Simulation summary

According to HSE06 on r2SCAN+rVV10 geometries, Ni-doped tetragonal (P42/nmc) HfO2 with Ni on 6.25% of cation sites and compensating vacancies on 3.12% of O sites (stress-free, one quasi-random Hf30Ni2O62 cell) (remark: the same calculation in r2SCAN+rVV10 missed its lab check; the tetragonal cell is distorted, and is tetragonal only on average) has a total energy relative to the ferroelectric orthorhombic phase (Pca21) of 12.3 meV per formula unit.

At the PBEsol level, non-polar orthorhombic (Pbcn) HfO2 with uncompensated vacancies on 3.12% of the O sites (stress-free, Hf32O62 cell) (remark: not checked against measurements) shows a total energy relative to the ferroelectric orthorhombic phase (Pca21) of 90.4 meV per formula unit.